{"compound": "(101)-oriented α-cristobalite SiO2 with 4.9 single surface silanol groups per square nanometer", "system": "etch step (*O)SiF3 + HF(g) + NH3(g) → *OH + NH3(g) + SiF4(g) (HF breaking the last Si-O back bond, with NH3 as the proton's relay), A_cell = 1.63 nm²", "method": "transition-state theory on HSE06-D3(BJ)//r2SCAN+rVV10 with a CCSD(T) cluster correction", "remark": "r2SCAN+rVV10 missed its lab check on barriers; a barrierless path may exist; a higher saddle may lie on the way; a lower path may exist; a proton is already shared or passed in the adsorbed state; the products lie above the transition state; the saddle covers only a later part of the step", "log10(k/s⁻¹) for barrier crossing from the adsorbed state at 25 °C": 2.8, "log10(k/s⁻¹) for barrier crossing from the adsorbed state at 250 °C": 7.5, "log10(k/s⁻¹) for barrier crossing from the adsorbed state at 600 °C": 10.1}
{"compound": "clean (10-10) facet of wurtzite-structure ZnO", "system": "ligand transfer O* + SiF4 → O-SiF3* + F*, which hands F to a top Zn atom (originally bonded to 3 O), 1.34 nm² slab cell", "method": "transition-state theory on rev-vdW-DF2//r2SCAN+rVV10", "remark": "not checked against measurements; a higher saddle may lie on the way; the saddle covers only a later part of the step", "log10(k/s⁻¹) from the adsorbed state at 150 °C": 8.2, "log10(k/s⁻¹) from the adsorbed state at 250 °C": 9.1, "log10(k/s⁻¹) from the adsorbed state at 350 °C": 9.8}
{"compound": "bare β-Si3N4(0001)", "system": "reaction ZrCp(NMe2)3 → Zr(C5H5)(NMe2)2* + NMe2* (dissociative adsorption), A_cell = 1.50 nm²", "method": "transition-state theory on r2SCAN+rVV10", "remark": "this method missed its lab check on barriers", "log10(k/s⁻¹) from the adsorbed state at 100 °C": -3.7, "log10(k/s⁻¹) from the adsorbed state at 200 °C": -0.3, "log10(k/s⁻¹) from the adsorbed state at 300 °C": 2.0, "log10(k/s⁻¹) from the adsorbed state at 400 °C": 3.6}
{"compound": "Ge(100)-2×1 with both atoms of every dimer capped by a single H", "system": "reaction Ge-H* + SiH3(NiPr2) → Ge-NiPr2* + SiH4 (ligand's swap with surface hydrogen), in-plane supercell area 1.28 nm²", "method": "transition-state theory on r2SCAN+rVV10", "remark": "not checked against measurements", "log10(k/s⁻¹) from the adsorbed state at 100 °C": -10.6, "log10(k/s⁻¹) from the adsorbed state at 200 °C": -5.8, "log10(k/s⁻¹) from the adsorbed state at 300 °C": -2.7, "log10(k/s⁻¹) from the adsorbed state at 400 °C": -0.5}
{"compound": "clean Si(001)-2×1", "system": "reaction SiH2Br2(g) → SiH2Br* + Br* (dissociative adsorption; the two halves go to the two atoms of one dimer) at whichever two nearby dimer atoms give the lowest path (bare Si and bare Si), 2.36 nm² cell", "method": "transition-state theory on HSE06-D3(BJ)//r2SCAN+rVV10", "remark": "r2SCAN+rVV10 missed its lab check on barriers", "log10(k/s⁻¹) from the adsorbed state at 1000 °C": 11.5}
{"compound": "otherwise clean Si0.5Ge0.5(001)-2×1, strained to the lattice of Si (−2.0%)", "system": "reaction SiHCl* → SiCl* + H* (decomposition of an adsorbed fragment; the group's H moves to a surface Si atom that is two bonds from its site) bridging the two atoms of one dimer (Si and Si), 2.36 nm² cell", "method": "transition-state theory on HSE06-D3(BJ)//r2SCAN+rVV10", "remark": "r2SCAN+rVV10 missed its lab check on barriers; one random arrangement of the alloy", "log10 k (k in s⁻¹) at 400 °C": 3.6, "log10 k (k in s⁻¹) at 600 °C": 5.8, "log10 k (k in s⁻¹) at 800 °C": 7.2, "log10 k (k in s⁻¹) at 1000 °C": 8.2}
{"compound": "GaAs(100)-(2×2), ending in As dimers with one H each", "system": "etch step *Ga + *AsH + HF(g) + H2O(g) → *Ga-F + *AsH-H + H2O(g) (HF splitting its H-F bond over Ga and AsH, with H2O as the proton's relay), 1.28 nm² slab cell", "method": "transition-state theory on rev-vdW-DF2//r2SCAN+rVV10", "remark": "not checked against measurements", "log10(k/s⁻¹) from the adsorbed state at 25 °C": -3.2, "log10(k/s⁻¹) from the adsorbed state at 250 °C": 3.0, "log10(k/s⁻¹) from the adsorbed state at 600 °C": 6.2}
{"compound": "hydroxylated α-Al2O3(0001) with 15.3 bridging OH per nm²", "system": "reaction O-H* + O-AlH2(NEtMe2)* → (O)2AlH(NEtMe2)* + H2 (later ligand exchange; following O-H* + AlH3(NEtMe2) → O-AlH2(NEtMe2)* + H2; the grafted Al is bonded to one O and one OH of the surface), A_cell = 1.37 nm²", "method": "transition-state theory on HSE06-D3(BJ)//r2SCAN+rVV10", "remark": "r2SCAN+rVV10 missed its lab check on barriers", "log₁₀ k at 100 °C (barrier crossing, k in s⁻¹)": 5.9, "log₁₀ k at 200 °C (barrier crossing, k in s⁻¹)": 7.5, "log₁₀ k at 300 °C (barrier crossing, k in s⁻¹)": 8.4, "log₁₀ k at 400 °C (barrier crossing, k in s⁻¹)": 9.1}
{"compound": "HfF4(100)", "system": "ligand transfer F* + AlCl3 → Cl* + AlFCl2, which hands Cl to a top Hf atom (originally bonded to 6 F), 1.52 nm² cell", "method": "transition-state theory on rev-vdW-DF2//r2SCAN+rVV10", "remark": "r2SCAN+rVV10 missed its lab check on barriers; the products lie above the transition state", "log10(k/s⁻¹) from the adsorbed state at 150 °C": 7.9, "log10(k/s⁻¹) from the adsorbed state at 250 °C": 8.7, "log10(k/s⁻¹) from the adsorbed state at 350 °C": 9.2}